Crystal; Space group; Case; Theory; Remark; Result; measured
Al2Mg3Se6; R3; -; DFT-HSE06; -; calculated band-gap energy 3.12 eV; -
BaIS; C2/m; -; diffusion Monte Carlo on cohesion (with LDA's fixed nodes); -; DMC cohesive energy 3.95 eV atom⁻¹; -
Li3Zn3Ti6O16; P21; -; r2SCAN+U; -; bulk modulus B 139 GPa; -
BiMg3Rh3; R-3m; (10-10)-oriented surface; DFT-r2SCAN; -; work function 4.00 eV; -
LiNb2O5; Cc; -; DFT-r2SCAN; -; calculated band-gap energy 0.14 eV; -
B19 Mg0.5Cd0.5; -; -; DFT-r2SCAN; -; ΔHf -0.10 eV atom⁻¹; formation enthalpy -16.7 kJ/mol for MgCd (298 K)
Ag2Ca3P4Zn2; P-3m1; -; DFT-r2SCAN; -; "shear modulus 41 GPa; E 103 GPa"; -
AgI2Li; P3m1; -; DFT-r2SCAN; -; magnetization M 0.00 Bohr magnetons per atom; -
Mn3Se2S4; Pbca; -; DFT-HSE06; -; calculated band-gap energy 1.94 eV; -
LaSiTe3; P21/c; (100)-oriented surface; r2SCAN+rVV10; -; surface energy γ 0.44 J/m²; -
Cs2MoF6; P-3m1; -; the RPA on the spins' coupling (on r2SCAN+U's orbitals); too small to rank the orders; RPA energy gain of ferromagnetic over antiparallel alignment 0.0 meV per magnetic atom; -
ordered BeGeAs1.5P0.5; C2; -; DFT-r2SCAN; -; "volumetric mass density 4.54 g/cm3; signed distance to the hull of all other phases (positive above) 3 meV per atom; atomization energy per atom 3.68 eV atom⁻¹"; -
MnNi4; I4/m; (231) surface; DFT-r2SCAN; -; work function 4.36 eV; -
Al8Ca3Sc; P-4m2; -; DFT-r2SCAN; -; ΔHf -0.38 eV atom⁻¹; -
GaNbZn2; P4/mmm; -; DFT-r2SCAN; -; atomic volume 15.0 Å^3/atom; -
BaO2Tl2; R-3m; -; DFT-r2SCAN; -; "shear modulus 11 GPa; E 30 GPa"; -
FeB-type NiY; Pnma; -; DFT-r2SCAN; -; "shear modulus 24 GPa; E 65 GPa"; -
AsInTe3; P21/m; orbitals: As In Te; r2SCAN+rVV10; -; "Te p contribution to the monolayer valence band maximum 87 %; As s-projected share of the lowest unoccupied states of the isolated monolayer 0.00 %; monolayer CBM As(p) fraction 29 %; In s-projected share of the lowest unoccupied states of the isolated monolayer 21 %; monolayer CBM In(p) fraction 8 %; Te s-projected share of the lowest unoccupied states of the isolated monolayer 6 %"; -
LaNi2Al5; Immm; -; DFT-r2SCAN; -; "volumetric mass density 4.78 g/cm3; signed distance to the hull of all other phases (positive above) -33 meV per atom; atomization energy per atom 4.54 eV atom⁻¹; electronic DOS g(EF) 0.31 per eV per atom"; -
zinc aluminum telluride; I-4; -; r2SCAN+rVV10; -; "volumetric mass density 4.91 g/cm3; signed distance to the hull of all other phases (positive above) -24 meV per atom; atomization energy per atom 3.29 eV atom⁻¹"; density 4.95 g/cm³ (defect chalcopyrite (uncertain))
AsZnZr2; P21/m; -; DFT-r2SCAN; the crystal is unstable; energy liberated on incorporation of H2 1.53 eV per molecule; -
NiCrTiS4; Cm; -; r2SCANh; -; "site magnetic moment (max.) 2.79 μ_B; magnetisation μ0M 0.00 T; E(lowest non-FM order) − E(FM) -10 meV per magnetic atom"; -
HfMoNb2; Immm; (015)-oriented surface; DFT-r2SCAN; -; surface energy γ 2.40 J/m²; -
Ba4BeSi2N6; Fddd; no spin; r2SCAN+rVV10; -; ΔHf -1.12 eV atom⁻¹; -
ordered Cd0.875Zn0.125Te; F-43m; -; r2SCAN+rVV10; -; bulk modulus B 44 GPa; -
Cs3H5Mn; I4/mcm; -; DFT-r2SCAN; -; "site magnetic moment (max.) 3.44 μ_B; magnetisation μ0M 0.00 T; E(lowest non-FM order) − E(FM) -7 meV per magnetic atom"; -
N8Si5Sr2; Pmn21; -; DFT-r2SCAN; -; bulk modulus B 169 GPa; -
hafnium pentatelluride; Cmcm; -; rev-vdW-DF2; -; "volumetric mass density 6.78 g/cm3; signed distance to the hull of all other phases (positive above) -4 meV per atom; electronic DOS g(EF) 0.07 per eV per atom"; density 6.806 g/cm³ (298 K, pycnometry)
BiPdPr; F-43m; (310)-oriented surface; DFT-r2SCAN; -; surface energy γ 1.05 J/m²; -
Ga3Hf2Ni; Cm; -; DFT-r2SCAN; -; "shear modulus 76 GPa; E 194 GPa"; -
H2Mg2O3; P-3m1; -; r2SCAN+rVV10; -; magnetization M 0.00 Bohr magnetons per atom; -
BO3Rh; R-3c; -; DFT-HSE06; -; calculated smallest direct band-gap energy Eg,dir 3.23 eV; -